Computed values

* methylated a-SiO2 representing SiOCH, with surface densities of 2.8 nm⁻² for Si-CH3 and 1.4 nm⁻² for OH, reaction O-H* + Hf(MeCp)2Me2 → O-Hf(MeCp)2Me* + CH4 (Hf(MeCp)2Me2 = dimethylbis(methylcyclopentadienyl)hafnium), A = 1.45 nm², P = 10 Pa: transition-state theory on rev-vdW-DF2//r2SCAN+rVV10 (remark: not checked against measurements; one patch of a glass that a learned potential made; the slab may have a lower form) Arrhenius activation energy of the gaseous product's desorption step, 250 °C 0.04 eV, log10 of the desorption rate constant of the gaseous product in s⁻¹ at 250 °C 12.5